Within G0W0@ωB97X-D3(BJ)//ωB97X-D3(BJ), gaseous TiCl3(StBu) (name: (tert-butanethiolato)trichlorotitanium) (remark: not checked against measurements) is found to have a binding energy of occupied level 19 counted down from the HOMO, degenerate levels counted once of 24.6 eV and a binding energy of occupied level 20 counted down from the HOMO, degenerate levels counted once of 26.4 eV. Within G0W0@ωB97X-D3(BJ)//ωB97X-D3(BJ), gaseous Cr(CO)5(NCMe) (name: (acetonitrile)pentacarbonylchromium) (remark: not checked against measurements) is found to have a binding energy of occupied level 19 counted down from the HOMO, degenerate levels counted once of 34.1 eV.